| Compound | Symmetry | Case | Functional | Remark | Result |
|---|---|---|---|---|---|
| CsRbSiH6 | F-43m | - | HISS+SOC | - | theoretical band gap 3.74 eV |
| chalcopyrite InLiS2 | I-42d | - | MS2 | doubtful: it includes the strain energy of another functional's geometry | formation energy -1.05 eV per atom |
| Ca2LaNiSr | P4/mmm | - | GGA-PBEsol | - | density of states within about 0.2 eV of the Fermi level 0.787 states/eV per atom; shear modulus (Hill average) 17.35 GPa; Young's modulus (Hill average) 43.41 GPa; elastic constant C11 50.67 GPa; elastic constant C12 11.49 GPa; elastic constant C13 18.86 GPa |
| Ga2In2P3Sb | R3m | on the lattice of In2Ga2As3Sb | r²SCAN | - | lowest optical phonon at the zone centre (negative if imaginary) 45.30 cm⁻¹ |